First-principles data

formula & symmetry & system & theory & remark & surface energy [J m-2] \\
\hline
Ni2 Sn1 Zr1 & #194 & (10$\bar{1}$0) facet, 7.3 Å film & r²SCAN+rVV10 & doubtful: it includes the strain energy of another functional's geometry & 2.45 \\